CaSrF2I2 (space group R-3m) was studied in PET-MAD-S 1.6+D3(BJ) (machine-learned potential), where its lowest zone-centre optic mode frequency (negative when imaginary) equals 17.57 cm⁻¹. Within PBEsol, a sheet of MgGeBr6 is found to have an EA of 5.4 eV. Within revPBE, orthorhombic AlGaN3Y (space group Imm2, #44) is found to have an E_form of -0.7 eV per atom. Within PBEsol, cubic Laves phase Ir2Y is found to have a density of states within about 0.2 eV of the Fermi energy of 0.592 states/eV per atom.